When a periodic (111) heterostructure of alternating SrTiO3 and SrHfO3 perovskite layers (alternating 3 and 1 cation layers, zero-stress cell, space group P-1, pseudocubic axes a ≤ b ≤ c, single domain, 0 K, constant strain) is calculated with DFT (LDA) (remark: the same calculation in r2SCAN+rVV10 missed its lab check; omits the quantum motion that keeps real SrTiO3 non-polar), the permittivity between fields of ±1 MV/cm (normal to the layers) is 96.1, the polarization induced by 1 MV/cm (normal to the layers) is 8.42 μC/cm² and the energy density stored at 1 MV/cm (normal to the layers) is 4.14 J/cm³. We ran PBE0-D3(BJ) on r2SCAN+rVV10 geometries on the reaction Si-O + NH3 → Si-NH2 + H-O of one molecule with one Si-O bond in normal-density amorphous SiO2 generated by bond switching (one site chosen for a low-lying TS, d(Si–O) = 1.63 Å, ∠Si–O–Si = 133°, 4 O on the attacked Si, 2 Si on the leaving O) (remark: the same calculation in r2SCAN+rVV10 missed its lab check on reaction energies; the glass is a bond-switching model) and found that its reaction energy (from the free gas and the empty glass, negative if favourable) is -0.06 eV. We ran transition-state theory on rev-vdW-DF2//r2SCAN+rVV10 on RuO4 adsorbed on a full inhibitor layer of pivalic acid (bound by tBuCOOH → C5H9O2* + ½ H2; 3.8 per nm²), less one molecule per cell, on bare Ru(0001) (1.57 nm² cell, gas at 10 Pa) (remark: not checked against measurements; the inhibitors move aside, over an unknown barrier; with estimated vibrations) and found that its log10 of the equilibrium fractional coverage by the intact molecule, ignoring reactions (250 °C) is 0.0. When a freestanding HfO2 membrane with (110) faces and 4 cation layers, derived from the tetragonal P42/nmc polymorph (indexed with a = 3.6 Å, b = 3.6 Å, c = 5.2 Å, no adsorbates, symmetry imposed) is calculated with HSE06 on r2SCAN+rVV10 geometries (remark: not checked against measurements; keeps its phase only while its symmetry is held; the k-mesh can miss a band edge), the electron affinity (from the bulk band edge, mean of both faces) is 2.84 eV. We ran r2SCAN+rVV10//rev-vdW-DF2 on an adlayer of CN on Si-terminated MnP-type RhSi(011) (axes b < a < c) (1.58 nm² cell) (remark: not checked against measurements) and found that its mean formation energy per adsorbate (0.6 per nm², against CH4(g), NH3(g) and H2(g)) is 2.78 eV, its mean formation energy per adsorbate (2.5 per nm², against CH4(g), NH3(g) and H2(g)) is 2.87 eV, its mean formation energy per adsorbate (5.1 per nm², against CH4(g), NH3(g) and H2(g)) is 2.91 eV and its mean formation energy per adsorbate (10.1 per nm², against CH4(g), NH3(g) and H2(g)) is 3.12 eV. When the reaction O-H* + Ru(tmm)(CO)3 → O-Ru(CO)3(tmm·H)* (Ru(tmm)(CO)3 = tricarbonyl(trimethylenemethane)ruthenium) at a full inhibitor layer of acetic acid (bound by AcOH + OH* → C2H3O2* + H2O; 5.7 per nm²), less one molecule per cell, on wurtzite CoO(0001) with 5.7 bridging OH per nm² (a model of native cobalt oxide) (1.40 nm² of surface per supercell) is calculated with r2SCAN+rVV10 (remark: an unconfirmed saddle), the reacting H-C distance at the transition state is 2.13 Å, the reacting Ru-O distance at the transition state is 2.60 Å, the reacting O-H distance at the transition state is 0.97 Å and the reacting Ru-C distance at the transition state is 3.12 Å. We ran PBEsol on HSE06 geometries on Al_Hf in HfZrO4 (hafnium zirconium oxide) (space group Pc) (polar orthorhombic phase, Hf and Zr in alternate (001) planes, charge +1, spin 1, about C1 symmetry, nucleus: O with 1 Al at 1.88 Å and 2 Zr at 2.06 to 2.22 Å, 2.61 Å from the atom with the most spin) (remark: a lower, rearranged state exists; the sign means little, as η is near 1) and found that its quadrupole coupling eQVzz/h of ¹⁷O is -2.51 MHz. When the insertion BBr3(g) + SiCl2(g) → BBr2SiBrCl2(g) is calculated with transition-state theory with Eckart tunneling on CCSD(T)//ωB97X-D3(BJ) (remark: the same calculation in ωB97M-V missed its lab check on rates; overstated, as the saddle lies below the reactants; may be far slower at low pressure; its basis overbinds saddles with such heavy atoms, so the barrier is probably too low), the log10 of the rate constant in cm³ molecule⁻¹ s⁻¹ (100 °C, high-pressure limit) is -14.6, the log10 of the rate constant in cm³ molecule⁻¹ s⁻¹ (200 °C, high-pressure limit) is -14.6, the log10 of the rate constant in cm³ molecule⁻¹ s⁻¹ (300 °C, high-pressure limit) is -14.6 and the log10 of the rate constant in cm³ molecule⁻¹ s⁻¹ (400 °C, high-pressure limit) is -14.5. When a Ga atom (bonded to 4 O; 2.55 Å from the defect) (the higher in coupling of 2 such) at interstitial H (charge +1; as a hydroxyl; nearest metals Ga at 2.5 Å, Ga at 2.5 Å, In at 2.6 Å, Ga at 2.9 Å and Ga at 3.3 Å) in amorphous In-Ga-Zn-O (In:Ga:Zn = 1:2:1) is calculated with DFT-r2SCAN (remark: such values missed their lab check; a learned potential made the glass), the quadrupole coupling C_Q of ⁷¹Ga is 21.9 MHz and the field-gradient asymmetry η is 0.48. When the surface reaction HCN_ads → CH_ads + N_ads on NiSi(111), Ni/Si termination is calculated with optB88-vdW//rev-vdW-DF2 (remark: not checked against measurements), the reaction energy (each species adsorbed separately) is -0.05 eV. When Li_Ga in GaN (gallium nitride) (energetically preferred configuration in each charge state) is calculated with DFT-r2SCAN (remark: not checked against measurements), the transition level above valence band (-1/-2) is 0.72 eV, the pressure coefficient of the transition level's height above the valence band (-1/-2) is -3 meV/GPa and the pressure coefficient of the transition level's depth below the conduction band (-1/-2) is 38 meV/GPa. When the gas-phase dissociative ionization e⁻ + FeCp(SiH3)(CO) → Fe(SiH3)(CO) + Cp⁺ + 2 e⁻ is calculated with r2SCAN-D4//ωB97X-D3(BJ) (remark: not checked against measurements), the thermochemical threshold energy at 0 K is 11.67 eV. We ran HSE06 on r2SCAN geometries on a Ga atom (bonded to 5 O; to 6 O without the defect; 2.45 Å from the defect) at an O vacancy holding one H (charge -1; as H on metal; the missing O was bonded to 1 In and 2 Ga; nearest metals Ga at 1.9 Å, In at 2.0 Å, Ga at 2.4 Å, Ga at 3.4 Å and Ga at 3.6 Å) in amorphous indium gallium oxide with an atomic In:Ga ratio of 1:5 (remark: such values missed their lab check; a learned potential made the glass; metals trap two of the electrons, and in HSE06 such forms are almost never as stable as charge +1) and found that its quadrupole coupling C_Q of ⁷¹Ga is 25.0 MHz. We ran r2SCAN+rVV10 on a free-standing (211) slab of antipolar orthorhombic (Pbca) ZrO2 with 5 cation layers (Miller indices referred to a 10.1 × 5.3 × 5.1 Å cell, under -1.5% biaxial strain, clean surfaces) (remark: not checked against measurements) and found that its mean cation Bader charge in cation layer 1 (counted from the surface, mean of both faces) is 2.65 e, its mean cation Bader charge in cation layer 2 (counted from the surface, mean of both faces) is 2.68 e and its mean cation Bader charge in cation layer 3 (counted from the surface, mean of both faces) is 2.68 e. We ran scalar-relativistic PBE0 on an isolated pair of neutral Ar and Br atoms (lowest electronic state found, relative to the separate atoms) (remark: not checked against measurements) and found that its interaction energy (1.1 Å apart) is 82.77 eV, its interaction energy (1.2 Å apart) is 55.21 eV, its interaction energy (1.3 Å apart) is 37.38 eV, its interaction energy (1.4 Å apart) is 25.97 eV, its interaction energy (1.5 Å apart) is 18.58 eV and its interaction energy (1.6 Å apart) is 13.27 eV. When the gas-phase dissociative electron attachment e⁻ + ZnMe(OSiH3) → Zn(OSiH3)⁻ + CH3 is calculated with ωB97M-V//ωB97X-D3(BJ) (remark: not checked against measurements), the thermochemical threshold energy at 0 K is 1.19 eV. We ran LAK on r2SCAN geometries on an O atom (neighbours Ga at 1.90 Å (which has 4 O), Ga at 1.95 Å (4 O), Zn at 2.09 Å (4 O), In at 2.31 Å (4 O); 2.86 Å from the defect) at an O vacancy (charge +2; the missing O was bonded to 1 In and 2 Ga; nearest metals In at 2.1 Å, Ga at 2.6 Å, Ga at 2.6 Å, In at 3.3 Å and Zn at 3.4 Å) in amorphous InGaZnO4 of low density (5.53 g/cm³) (remark: such values missed their lab check; a learned potential made the glass; the sign means little, as η is near 1) and found that its quadrupole coupling C_Q of ¹⁷O is -2.18 MHz and its field-gradient asymmetry η is 0.97. We ran r2SCAN+rVV10 on Hf0.5Zr0.5O2:Zn (Pca2₁, 3.12% cation-site substitution, 1.56% of O sites vacant for charge balance) (zero pressure, one Zr16Hf15ZnO63 SQS) and found that its effective coordination number of O is 3.4 and its mean bond length of O is 2.133 Å. When W(CO)6 adsorbed on a-Al2O3 with an OH site density of 7.2 sites/nm² (supercell area 1.11 nm², p_gas = 10 Pa) is calculated with transition-state theory on optB88-vdW//r2SCAN+rVV10 (remark: not checked against measurements; includes a surface proton's move; one patch of a glass that a learned potential made; the slab has a lower form), the log10 of the equilibrium fractional coverage by the intact molecule, ignoring reactions (250 °C) is -6.0. When interstitial W in ZrSiO4 (space group I41/amd) is calculated with DFT-HSE06 (remark: a lower state may be missing; the carriers may be the host's own; a charge may not be stable; this method missed its lab check), the lowest stable charge is -4 e. When an isolated pair of neutral Ar and Y atoms (lowest electronic state found, classical scattering by the repulsive part of the potential, by centre-of-mass energy) is calculated with scalar-relativistic CCSD(T) (remark: not checked against measurements), the momentum-transfer cross section (at 100 eV) is 4.43 Å², the momentum-transfer cross section (at 300 eV) is 2.55 Å², the momentum-transfer cross section (at 1000 eV) is 1.23 Å² and the momentum-transfer cross section (at 3000 eV) is 0.586 Å². We ran HSE06+rVV10 on r2SCAN+rVV10 geometries on one Cd atom on unsupported perfect graphene (remark: not checked against measurements) and found that its barrier to pass through the sheet from where it lands is 13.50 eV. When MoOI2(ads) → MoI2(ads) + O(ads) on the Mo(321) surface is calculated with rev-vdW-DF2 (remark: this method missed its lab check; a bond is so stretched that an adsorbate may be little more than its pieces; the barrier may be far too high, as the path may not begin at the reactant's lowest pose), the activation barrier from the adsorbed reactant is 0.58 eV. When Ti-substituted Pca2₁ ZrO2, 3.12% of cation sites (zero stress, single Zr31TiO64 SQS, single domain, axis 1 ∥ long axis, axis 3 ∥ P (fluorite reference)) is calculated with r2SCAN+rVV10 (remark: not checked against measurements), the piezoelectric constant e33 is -1.87 C/m², the piezoelectric constant e31 is -2.20 C/m², the piezoelectric constant e32 is -2.20 C/m², the piezoelectric constant e15 is -0.37 C/m² and the piezoelectric constant e24 is 0.71 C/m². We ran RPBE//rev-vdW-DF2 on the reaction NiO(dmap)* → Ni(dmap)* + O* on Ni(111) (dmap: 1-dimethylamino-2-propoxide) (remark: this method puts whole depositions too far uphill) and found that its reaction energy (each species adsorbed separately) is 0.03 eV. When Ca on Si's site in 3C-SiC (space group F-43m) (charge -1, 1 unpaired electron) is calculated with DFT-PBEsol (remark: from a small supercell, whose images affect the defect strongly; sensitive to a small gap between the defect's levels), the stretching force constant between Ca and C (the nearest C) is 8.6 eV/Å² and the stretching force constant between Ca and C (the 2nd to 4th nearest C) is 9.5 eV/Å². When a Ga atom (bonded to 4 O at 1.85 to 1.89 Å) in Ga2O3 with an amorphous structure (pristine structure from quench run 3) is calculated with DFT-r2SCAN (remark: such values missed their lab check; a learned potential made the glass), the quadrupole coupling C_Q of ⁷¹Ga is 2.2 MHz and the field-gradient asymmetry η is 0.65. We ran r2SCAN+rVV10 on the reaction H2O(g) → O(surface) + H2(g) on clean RuAl(110) surface after uptake of 8.0 O atoms/nm² (periodic surface cell, 1.00 nm² in area) (remark: this method missed its lab check; a rebuilt layer, which a real surface needn't reach; r2SCAN+rVV10's magnetism here may be an artefact) and found that its mean reaction energy (from zero up to this coverage) is -1.27 eV. When the reaction Si-H* + GaEt3 → Si-GaEt2* + C2H6 (ligand exchange on a hydrogen-ended surface) on Si(100)-(2×1) with a monolayer of hydrogen (one H on every dimerized Si) (simulation box cross-sectional area: 1.18 nm2) is calculated with rev-vdW-DF2//r2SCAN+rVV10 (remark: not checked against measurements), the activation barrier (from the adsorbed state) is 0.88 eV, the transition-state energy (relative to the separated reactants) is 0.23 eV, the reverse barrier (from the adsorbed products) is 1.53 eV and the overall barrier (largest rise from any state to a later one, desorption included) is 0.88 eV. We ran PBEsol (partly with r2SCAN force constants) + T-matrix and Boltzmann transport on Re_Ge in Ge (1×10²⁰ cm⁻³ of defects in the -1 charge state, neglecting phonon-carrier scattering) (remark: the same calculation in r2SCAN missed its lab check on dopants that give free carriers; the host's gap nearly or wholly closes in this functional) and found that its lattice thermal conductivity at 300 K (free paths limited by boundaries to 20 nm) is 5.68 W/(m K), its lattice thermal conductivity at 300 K (free paths limited by boundaries to 100 nm) is 10.3 W/(m K) and its lattice thermal conductivity at 300 K (free paths limited by boundaries to 1000 nm) is 17.2 W/(m K). When B1 MgO with 4 substitutional Be on the Mg sublattice per 16-formula-unit supercell (one stress-free quasi-random supercell, space group: P1, pseudocubic axes: a ≤ b ≤ c, single domain, temperature: 0 K, strain: fixed) is calculated with DFT (LDA) (remark: the same calculation in r2SCAN+rVV10 missed its lab check; r2SCAN+rVV10 misses the rise in permittivity seen in real (Be,Mg)O films), the mean static permittivity is 9.80, the static permittivity along a is 9.44, the static permittivity along b is 9.93 and the static permittivity along c is 10.0. We ran r2SCAN + T-matrix and Boltzmann transport on F_i in MgO (magnesium oxide) (1×10²⁰ cm⁻³ of defects in the -1 charge state, neglecting phonon-carrier scattering) (remark: this method missed its lab check on dopants that give free carriers; the defect's scattering is probably a little low) and found that its mean phonon-defect scattering rate (2 THz) is 540 ns⁻¹, its mean phonon-defect scattering rate (3 THz) is 600 ns⁻¹, its mean phonon-defect scattering rate (4 THz) is 480 ns⁻¹, its mean phonon-defect scattering rate (6 THz) is 330 ns⁻¹, its mean phonon-defect scattering rate (8 THz) is 160 ns⁻¹ and its mean phonon-defect scattering rate (12 THz) is 210 ns⁻¹.